Computed values

oxygen vacancy near the a-Al₂O₃/a-InGa₃Zn₂O₈ interface, 3.2 Å from interface 1 in a-Al₂O₃, coordinated by 4 Al | DFT-r2SCAN (remark: one site in one model; shallow levels aren't counted; a lower structure may be missing) | equilibrium charge state over the entire bandgap of amorphous InGa₃Zn₂O₈: 2 e
H interstitial near the amorphous HfO₂/amorphous InGa₃Zn₂O₈ interface, site in a-InGa₃Zn₂O₈ at 3.3 Å from interface no. 2, coordinated by 1 O in the +1 state and by 1 O in the -1 state | TASK (remark: one site in one model; shallow levels aren't counted; includes a wider rearrangement of the stack; its depth differs with its charge) | equilibrium charge state over the entire bandgap of amorphous InGa₃Zn₂O₈: 1 e